According to rev-vdW-DF2, the reaction AlH3(N(CH3)3)* → AlH2(N(CH3)3)* + H* on Ru(0001) precovered with 13.8 Al per nm² (surface cell area 1.02 nm²) (remark: this method missed its lab check on clean surfaces' barriers; the surface itself rearranges; no saddle, as the path falls straight to the products; further bonds break past the saddle; the top lies below the separated reactants or products) has a peak energy of the proposed reaction pathway with respect to the gaseous reactant of -0.97 eV.
At the optB88-vdW//rev-vdW-DF2 level, SiH₃OC(CH₃)(CHC(CH₃)(O))* → acac* + SiH₃* on Rh(111) (acac: acetylacetonate) (remark: the same calculation in rev-vdW-DF2 missed its lab check; the barrier may be far too high, as the path may not begin at the reactant's lowest pose; it probably has a faster way to split; no saddle was found on the path; a reactant or product has no intact minimum; further bonds break past the saddle) shows a peak energy of the proposed reaction pathway with respect to the gaseous reactant of -1.02 eV.
At the RPBE//rev-vdW-DF2 level, the dissociation of adsorbed N₂O into adsorbed N₂ and O on Mo(110) (remark: it probably has a faster way to split; no saddle, as the path falls straight to the products; a reactant or product has no intact minimum) shows a peak energy of the proposed reaction pathway with respect to the gaseous reactant of -1.90 eV.
At the RPBE//rev-vdW-DF2 level, HF_ads → F_ads + H_ads on TiN(100), N/Ti-terminated (remark: no saddle, as the path falls straight to the products; a reactant or product has no intact minimum) shows a peak energy of the proposed reaction pathway with respect to the gaseous reactant of -0.22 eV.